Crystal & Symmetry & Functional & Remark & Direction-averaged hole mass m$_h$ (harmonic mean) [m0] \\
\hline
orthorhombic ScPb$_2$NbO$_6$ & Pmm2 & PBEsol & doubtful & 0.543 \\